Calculated properties

Crystal; Symmetry; Theory; Colour parameter L*; CIE a*; b* coordinate in CIELAB colour space; CIELAB chroma C*
Na2PdH2; I4/mmm; r²SCAN; 73; 0.00; 6; 6
TaNb12In3; Pmmm; r²SCAN; 81; 0.00; 3; 3
Ti2PS2; R-3m; r2SCAN+rVV10; 67; 3; -1; 3
Ag5Ga2; C2/c; r²SCAN; 89; -1; 2; 2
Sc2Ru3Zn; R-3m; r²SCAN; 82; 2; 1; 2
CaAg4Zn; Pmma; r²SCAN; 92; -1; 5; 5
La4BiAs2Se; P2/m; r2SCAN+rVV10; 63; 0.00; -2; 2
HoAuGe; P63mc; r²SCAN; 82; -3; -1; 4
Mg3Pd3In; R-3m; r²SCAN; 88; -2; 29; 29
TaTeSe; P2_1/m; r2SCAN+rVV10; 63; 3; 7; 8
Ta4AlC3; P63/mmc; r²SCAN; 75; 5; 7; 8
cubic perovskite RbYbF3; -; r²SCAN; 25; -1; -13; 13
Ba2Ir2Sn2B; C2/m; r²SCAN; 69; -2; -2; 2
LaNiRhGaP; P4/nmm; r²SCAN; 76; -1; 4; 4
HgCdTeSe; R3m; r2SCAN+rVV10; 64; -3; -1; 4
Ca2PdCu3P4; P-4m2; r²SCAN; 66; 13; -1; 13